Calculated properties

- face-centered cubic iridium: WC DOS near E_F (about ±0.2 eV) 0.918 states/eV per atom, Fermi velocity averaged over the Fermi surface 7.873 10⁵ m/s
- HgS [R3m]: HISS computed bandgap energy 0.87 eV; vs observed: HgS (cinnabar (alpha), P3121): band gap 2.1 eV (direct)